Computed values

monoclinic hafnia (P2_1/c), phosphorus dopant on an oxygen site, O site type: 4 × Hf at mean 2.20 Å, spin polarization 1 μB at q = +4 and 0 μB at q = +3 | HISS (remark: it has rearranged away from the named sites; one charge is never the lowest (negative U); an unsure charge correction; the host also self-traps holes; such values missed their lab check) | vertical emission energy if radiative (hole capture at charge +3) 1.20 eV | vertical photoionization energy (hole release from charge +4) 3.28 eV
beta-Si3N4 (P63/m), vanadium (V, which isn't a vacancy) on Si's site, net spin 1 μB at charge 0 and 2 μB at charge -1 | HISS (remark: such values missed their lab check) | vertical emission energy if radiative (electron capture at charge 0) 2.93 eV | vertical photoionization energy (electron release from charge -1) 4.69 eV | vertical emission energy if radiative (hole capture at charge -1) 1.93 eV | vertical photoionization energy (hole release from charge 0) 3.69 eV
α-quartz SiO2 (P3221), P on O's site, net spin 1 μB at charge +2 and 2 μB at charge +1, in a metastable form at charge +2 | r²SCAN (remark: it has rearranged away from the named sites; the spin is unsure; a lower electronic state was found; such energies were too low in their lab check) | vertical emission energy if radiative (electron capture at charge +2) 3.18 eV | vertical photoionization energy (hole release from charge +2) 3.42 eV
monoclinic zirconium dioxide (P2_1/c), molybdenum dopant on a zirconium site, total magnetization (μB): 1 for q = +1, 2 for q = 0 | HISS (remark: the host also self-traps holes; such values missed their lab check) | vertical emission energy if radiative (hole capture at charge 0) 1.87 eV | vertical photoionization energy (hole release from charge +1) 4.10 eV
Si (silicon), tungsten in an interstitial position, total magnetization (μB): 1 for q = +1, 0 for q = 0 | HSE06 (remark: such energies were too low in their lab check) | vertical emission energy if radiative (electron capture at charge +1) 0.69 eV | vertical photoionization energy (electron release from charge 0) 0.87 eV | vertical emission energy if radiative (hole capture at charge 0) 0.27 eV | vertical photoionization energy (hole release from charge +1) 0.45 eV
GaN (gallium(III) nitride), boron dopant on a gallium site adjacent to a vacant gallium site, total magnetization (μB): 1 for q = -2, 0 for q = -3 | DD-r2SCAN (remark: such values missed their lab check) | vertical emission energy if radiative (electron capture at charge -2) 0.34 eV | vertical photoionization energy (electron release from charge -3) 1.81 eV | vertical emission energy if radiative (hole capture at charge -3) 1.88 eV | vertical photoionization energy (hole release from charge -2) 3.35 eV
monoclinic gallium(III) oxide, carbon dopant on an oxygen site, O site type: 3 × Ga at mean 1.87 Å, spin polarization 0 μB at q = 0 and 1 μB at q = -1 | DD-r2SCAN (remark: the host also self-traps holes; such values missed their lab check) | vertical emission energy if radiative (hole capture at charge -1) 2.55 eV